Computed values

Formula  Space group  Case  Theory  Remark  Result
amorphous Ga-Zn oxide (Ga:Zn = 1:5)  -  O atom (neighbours Zn at 1.83 Å (which has 3 O), Zn at 1.89 Å (5 O), Zn at 1.94 Å (4 O); 3.22 Å from the defect) at an O vacancy (charge +2; the missing O was bonded to 4 Zn; nearest metals Zn at 2.3 Å, Zn at 2.7 Å, Zn at 2.8 Å, Zn at 3.4 Å and Zn at 3.7 Å)  r²SCAN with half a core hole  such values missed their lab check; a learned potential made the glass  oxygen K-edge absorption threshold shift ΔE relative to the same atom in the absence of the defect -0.75 eV; change in oxygen K-edge X-ray absorption centroid energy from that of the same atom without the defect -0.25 eV
HfAu3  Pmmn  cell chosen so that a < b  HSE06  not checked against measurements  ballistic conductance per unit area across the (111) plane 0.493 ×10¹⁵ S/m²; direction-averaged specific Sharvin conductance 0.513 ×10¹⁵ S/m²
aqueous conversion of [Mn(C2HO4)(H2O)4]⁺ (octahedral, sextet, ligand bound by 2 carboxyl O, protonated at carboxyl O) to [Mn(C2HO4)(H2O)5]⁺ (octahedral, sextet, ligand bound by 1 carboxyl O, protonated at carboxyl O)  -  balanced by liquid water; ligand, in any protonation state: oxalate  ωB97M-V/SMD//B3LYP-D4 with no outer waters  not checked against measurements  standard Gibbs energy change (ΔG°, 25 °C) 5.4 kJ mol⁻¹
Si-for-W substitution in amorphous Ru46W28N26  -  unweighted average over sites  RPBE on r²SCAN geometries  not checked against measurements; a learned potential made the glass; other atoms move most in some hops; some hops end in hardly any well; only 2 sites gave a value; sites were chosen for an easy hop of the host's atom  hopping barrier to a neighbouring vacant W site 0.75 eV
gas-phase ion-pair formation e⁻ + AlMe2(NC4H8) → AlMe(NC4H8)⁺ + CH3⁻ + e⁻  -  ligand: pyrrolidino  CCSD(T)//ωB97X-D3(BJ)  not checked against measurements  reaction threshold energy from thermochemistry at 0 K 9.68 eV
Al  Fm-3m  substitutional lanthanum impurity  RPBE on r²SCAN geometries  not checked against measurements  La defect formation energy (reference: elemental bulk La) 0.68 eV
the gas-phase addition CrO2Cl2 + NH3 → Cr(NH2O)(OH)Cl2  -  -  ωB97M-V//ωB97X-D3(BJ)  not checked against measurements  enthalpy of reaction at 298 K -103.3 kJ mol⁻¹; Gibbs free energy of reaction at 100 °C and 1 bar -55.0 kJ mol⁻¹; Gibbs free energy of reaction at 200 °C and 1 bar -42.0 kJ mol⁻¹; Gibbs free energy of reaction at 300 °C and 1 bar -29.2 kJ mol⁻¹; Gibbs free energy of reaction at 400 °C and 1 bar -16.6 kJ mol⁻¹
wurtzite GaN  -  calcium–cadmium complex (Ca(Ga)–Cd(Ga)), charge +1, spin 3/2, about C1 symmetry, nucleus: Ga with 4 N at 1.92 to 1.96 Å, 1.96 Å from the atom with the most spin, the lower in isotropic coupling's size of 2 such  HSE06  a state with opposed spins is lower; the ground state is unsure; the isotropic part lacks core polarization  gallium-69 contact hyperfine constant -32.7 MHz; Ga-69 dipolar hyperfine constant A_dip (A∥ = A_iso + 2A_dip) 0.56 MHz
TaSi2  P6222  dissolved Rh, rich limits set by the pure elements or spontaneous vacancies, ignoring other compounds  r2SCAN  this method missed its lab check; this route is in doubt  activation energy for Ta-vacancy-mediated diffusion at equilibrium under Ta-rich conditions, referenced to the most stable site 9.78 eV; equilibrium activation energy Q for diffusion via Ta vacancies in the Si-rich limit, measured from its lowest-energy site 7.31 eV
amorphous SiO2 surface with 4.1 OH groups per nm²  -  band of the Si-O stretch of O bonded to Hf and Si (mixed with the Si-O stretch of OH bonded to Si; the higher in wavenumber of 2 such; one mode per cell) at the reacting site after the step O-H* + (O)2Hf(C5H5)(NMe2)* → (O)3Hf(C5H5)* + HNMe2 (earlier: HfCp(NMe2)3 binds at O-H and loses NMe2 as HNMe2, then the grafted group loses NMe2 as HNMe2 to another O-H), slab model with a cell area of 1.5 nm²  PBEsol  not checked against measurements; one small patch, and a learned potential made the glass; the product may have lower forms  IR band intensity per simulation cell (electric field along the surface normal) 110 km/mol
2H-MoS2  P63/mmc  Ta on Mo's site next to interstitial H, 2H polytype, at the measured lattice, charge 0, C2v symmetry, local vibrational mode: the highest of 4  r2SCAN  -  H→D isotope shift of the defect's harmonic vibrational frequency -454.5 cm⁻¹; ratio of harmonic wavenumbers before and after replacing the H atom in the defect with deuterium 1.410
Cu  Fm-3m  complex of two manganese atoms replacing two copper atoms, 108 sites, pair separation 3.55 Å, site-to-site distance 3.57 Å, 4 host atoms adjacent to both, ferromagnetic (parallel) spins  r2SCAN  not checked against measurements  energy of the antiparallel-moment state relative to this magnetic state 0.036 eV
monoclinic HfO2  P21/c  Al on Hf's site next to Sc on Hf's site, charge -1, spin 1/2, about C1 symmetry, nucleus: Hf with 7 O at 2.04 to 2.25 Å, 6.7 Å from the atom with the most spin  HSE06  this charge is never the stable one; the isotropic part lacks core polarization  ¹⁷⁷Hf principal hyperfine coupling constant (smallest in magnitude) 1.15 MHz; intermediate-magnitude principal value of the ¹⁷⁷Hf hyperfine tensor 1.17 MHz; hafnium-177 hyperfine interaction tensor eigenvalue farthest from zero 1.66 MHz
loss of one O atom from adsorbed MoOCl4 to the Mo(110) surface, leaving MoCl4* and O*, at a CO precoverage of 10.7 per nm²  -  periodic surface cell of 1.12 square nanometres  harmonic transition-state theory on RPBE//rev-vdW-DF2  a pose with a barely broken bond is lower; an adsorbed state may be short-lived; it may split as it lands; the layer rearranges into a higher form than its reference, and a lower one may exist; only an estimate, as no saddle converged; the reactant is unbound in this method, so this means little  log10 of the forward rate coefficient in s⁻¹ at 200 °C -15.9; log10 of the forward rate coefficient in s⁻¹ at 300 °C -11.3; log10 of the forward rate coefficient in s⁻¹ at 400 °C -8.1
AlAs (space group F-43m) doped with 6.8×10²⁰ cm⁻³ Cd occupying 3.12% of the Al sublattice  -  periodic dopants in the neutral charge state, lattice vectors of the r2SCAN-relaxed undoped host, spin-orbit effects omitted  TASK on r²SCAN geometries  not checked against measurements  valence-band shift ΔE_v relative to the undoped crystal, aligned at the host cores 0.157 eV; Bloch spectral weight of the VB edge 81 %; Cd character of the VBM 5.6 %; doping-induced conduction band edge shift (aligned at the host cores) 0.059 eV; band-unfolding weight of the CBM state 98 %; Cd contribution to the conduction band minimum 1.4 %
Ge(111) surface with each topmost Ge atom bonded to one H atom  -  etch step (*Ge)Ge(OH)3 + HF(g) → *GeH + GeF(OH)3(g) (HF breaking the last Ge-Ge back bond; once the site has reacted with 2 H2O), lateral cell size: 1.25 nm²  r²SCAN+rVV10  this method missed its lab check on barriers  E_a (from the adsorbed state) 1.87 eV; transition state energy E_TS referenced to the free reactants 1.30 eV
gaseous Cu(acac)(NMe3)  -  name: (acetylacetonato)(trimethylamine)copper  binary-encounter-Bethe (BEB) theory on G0W0 levels//ωB97X-D3(BJ)  not checked against measurements  σ_ion (total, electron impact, 8 eV) 0.145 Å²; σ_ion (total, electron impact, 10 eV) 0.932 Å²; σ_ion (total, electron impact, 12 eV) 2.05 Å²; σ_ion (total, electron impact, 15 eV) 4.70 Å²; σ_ion (total, electron impact, 20 eV) 11.2 Å²; σ_ion (total, electron impact, 30 eV) 21.0 Å²
substitutional N on an O site near the amorphous Al2O3/amorphous InGa3Zn2O8 interface  -  0.2 Å from interface 1 in a-InGa3Zn2O8, coordinated by 1 Al, 1 Ga and 1 Zn  HSE06  one site in one model; not converged with the cell's size; this method missed its lab check  Hubbard U of the defect level, U_eff, with q = 0 as the middle charge state 0.27 eV
Ge–H bond of GeH2(GeH3)–H, a germanium cluster model, cleaved by water with NH3 assisting, in water  -  3 additional explicit water molecules, 1 M etchant, direct pathway without adduct formation  PBE0-D3(BJ)/SMD//B3LYP-D4  this method missed its lab check  Gibbs free energy of the reactant complex relative to the separated reactants at 25 °C 26.1 kJ mol⁻¹; ΔG(separated reactants → TS) at 25 °C for Ge–H rupture accompanied by Ge–O formation and H transfer 138.4 kJ mol⁻¹; relative free energy of the product complex (PC) at 25 °C, with the sum of the isolated reactants set to zero 33.9 kJ mol⁻¹
amorphous indium gallium zinc oxide with an atomic ratio of In:Ga:Zn = 3:2:1  -  O atom (bonded to 4 In at 2.16 to 2.24 Å), defect-free, melt-quenched sample 7  HSE06 on r²SCAN geometries  such values missed their lab check; a learned potential made the glass  ¹⁷O QCC (C_Q) 1.29 MHz
Li/Zr co-substituted wurtzite GaN with cation-site fractions of 8.33% Li and 16.7% Zr  -  no applied stress, one SQS realization with cell contents Ga36Zr8Li4N48  r²SCAN+rVV10  -  average Born effective charge of N perpendicular to the c axis -2.76 e; average Born effective charge of N along the c axis -2.92 e
cubic Y2O3  Ia-3  Hf on Y's site next to Si on Y's site, charge 0, on the Y site with 6 O at 2.25 to 2.33 Å, atom: Hf with 6 O at 2.03 to 2.23 Å, part of the defect  r2SCAN  -  net Bader charge on Hf in the ground state 2.60 e
β-Ga2O3  C2/m  beryllium–silicon complex (Be(Ga)–Si(Ga)), charge 0, on the Ga site with 4 O at 1.84 to 1.87 Å, atom: Be with 4 O at 1.65 to 1.78 Å, part of the defect  PBEsol ΔSCF on r²SCAN geometries  such values missed their lab check, which had only other elements  Be 1s BE shift referenced to the beryllium-on-gallium defect with charge -1 0.67 eV
amorphous oxide of In and Zn in the atomic ratio 1:1  -  Zn atom (bonded to 4 O; 2.49 Å from the defect) at interstitial H (charge +1; as a hydroxyl; nearest metals Zn at 2.5 Å, Zn at 2.5 Å, Zn at 2.5 Å, In at 2.7 Å and In at 2.8 Å)  r2SCAN  not checked against measurements; a learned potential made the glass; includes a lasting rearrangement of the glass; without the cell's charged background, about 0.2 eV higher per unit of positive charge; with the core hole its sign may differ  initial-state ΔBE(Zn 1s) vs. the Zn mean in the defect-free film 0.03 eV; initial-state ΔBE(Zn 1s) vs. the same atom without the defect 0.14 eV